Formula; Symmetry; System; Method; Remark; Top optical phonon [cm-1]
Mg2Pb3; R-3m, no. 166; -; DFT (PBEsol); without LO-TO splitting; 195
Nb3Ru2Mo2; R-3m, no. 166; -; PET-OMAD-S (machine-learned potential); without LO-TO splitting; 243
AuBiS2; R-3m, no. 166; ε_biax = +1.5% in the (0001) plane, all other strains zero; DFT (r2SCAN); without LO-TO splitting; 379
VTe2; P-6m2, no. 187; +1% equibiaxial strain in (0001); r2SCAN+rVV10; without LO-TO splitting; 292
Cd3SeTe2; P-3m1, no. 164; -; DFT-LDA; without LO-TO splitting; 140
LiYLuF7; Amm2, no. 38; -; PET-MAD-S 1.6+D3(BJ) (machine-learned potential); without LO-TO splitting; 538
Sn2CuIn; P4/mmm, no. 123; -; DFT (r2SCAN); without LO-TO splitting; 135
PbCdS2; P3m1, no. 156; in the PbCdSe2 lattice; rVV10; without LO-TO splitting; 268